Calculations on the neutral point defect v_Ta in Ta2Ba3NaO9 (space group P-3m1) (45-site supercell) with DFT-PBEsol yield a density of states within about 0.4 eV of the Fermi energy of 0.701 states/eV per atom.

With PBEsol+DMFT, we obtain for NiPd4 (space group I4/mmm) a long-time d-shell moment in the paramagnet (maximum over sites) of 0.703 Bohr magnetons, a maximum instantaneous local moment of a d shell of 1.076 Bohr magnetons and a quasiparticle mass enhancement of 1.614.

With DFT-r2SCAN, we obtain for the (100) surface of NiCo2Ta (space group I-4m2) (9.0-Å-thick slab) a net magnetic moment μ of 0.67 Bohr magnetons per atom.

With DFT-r2SCAN, we obtain for the (001) surface of Cu4Ni3 (space group C2/m) (5.2-Å-thick slab) a ⟨d_NN⟩ of 2.372 Å, a film thickness measured between the outermost atomic centers of 4.559 Å and a min. internuclear distance of 2.333 Å.

With DFT-HSE06, we obtain for the neutral point defect v_Zr in MoZrO4 (space group Cmmm) (24-site supercell) a density of states within about 0.4 eV of the Fermi energy of 0.022 states/eV per atom, a spin polarization near the Fermi level of 99.58 %, a net μ_spin per cell of 4 Bohr magnetons and a max. atomic spin moment m_s of 0.718 Bohr magnetons.

With r2SCAN+D3(BJ)-ATM, we obtain for Zr6N2O (space group Pnnm) a density of states within about 0.4 eV of the Fermi energy of 0.636 states/eV per atom.

With DFT (LDA), we obtain for the neutral point defect Ag_Sc in Ag4HfSc (space group P4/mmm) (relative to the pure elements, supercell of 24 atoms) (remark: doubtful: it includes the strain energy of another functional's geometry) a ΔE_f of 1.91 eV.

Calculations on 3R-MoTe2 (space group R3m) with r2SCAN+rVV10 yield a CBM effective mass of 0.55 m₀.